Calculated properties

bare, unpassivated (110) NiAl, surface Ni atom (bonded to 6 Al and 4 Ni, and to Mo of the adsorbate; 0.1 Å below the adsorbate-free surface's top heavy atom; one of 2 alike) beside reacted Mo(CO)6 (split into C5MoO5 (on Al and Ni) and CO (on Ni)), adsorbed at a surface density of 1.08 × 10¹⁴ per cm² by r2SCAN+rVV10 (remark: other products may be lower) => shortest Ni–Al bond length 2.42 Å, longest Ni-Al bond distance 2.50 Å, length of the shortest nickel–nickel bond 2.79 Å, upper end of the Ni–Ni bond-length range 2.93 Å, surface–adsorbate Ni–Mo bond length 2.90 Å